Task: estimate the rev-vdW-DF2 on r2SCAN+rVV10 geometries result for one Cl2 molecule in hydrogenated a-SiC containing 42 atom % H (Si40C44H60 supercell) (remark: not checked against measurements; the glass is a bond-switching model; for the intact gas, which may also react with the glass).
Answer: solution energy at the most stable site (relative to the free gas, negative if bound, median of 3 cells) -0.25 eV

Q: What does ωB97M-V//ωB97X-D3(BJ) give for the gas-phase dissociative electron attachment e⁻ + Ru(allyl) → Ru⁻ + allyl (remark: not checked against measurements; an atom's spin-orbit lowering may be too small)?
A: The minimum energy thermochemically required for the reaction at 0 K is 1.83 eV.